r2SCAN+U gives the cobalt technetium oxide Co2TcO4 (#44) a magnetic moment of 0.00 μB/atom.
PBE predicts that hexagonal lanthanum oxysulfide has a magnetic moment of 0.00 μB/atom.
r2SCAN predicts that the lithium copper oxide Li2Cu2O3 (#12) has a magnetic moment of 0.00 μB/atom.
r2SCAN predicts that the magnesium scandium tantalum oxide Mg2ScTaO6 (#146) has a magnetic moment of 0.00 μB/atom.
r2SCAN+U predicts that MnF2 (manganese(II) fluoride) (#162) has a magnetic moment of 0.56 μB/atom.
r2SCAN+rVV10 gives Rb2Ti4O9 (rubidium tetratitanate) (#12) a magnetic moment of 0.00 μB/atom.
r2SCAN+rVV10 predicts that BaAuTeF (P4/nmm) has a magnetic moment of 0.00 μB/atom.
r2SCAN+rVV10 predicts that K2OsCl4F2 (#139) has a magnetic moment of 0.00 μB/atom.
r2SCAN gives K2HfO3 (Cmcm) a magnetic moment of 0.00 μB/atom.
r2SCAN predicts that the cesium sodium thorium fluoride CsNa3Th2F12 (#143) has a magnetic moment of 0.00 μB/atom.
HSE06 predicts that the copper zinc titanium sulfide Cu2ZnTiS4 (#111) has a magnetic moment of 0.00 μB/atom.
r2SCAN+rVV10 gives the potassium cadmium tin telluride K2CdSnTe4 (#121) a magnetic moment of 0.00 μB/atom.
HSE06 predicts that the sodium mercury phosphide Na4HgP2 (#166) has a magnetic moment of 0.00 μB/atom.
PBE predicts that intermetallic Pt3Al (#221) has a magnetic moment of 0.00 μB/atom.
r2SCAN+rVV10 gives delafossite YCuO2 (#166) a magnetic moment of 0.00 μB/atom.
PBE gives LiLaSbH (#187) a magnetic moment of 0.00 μB/atom.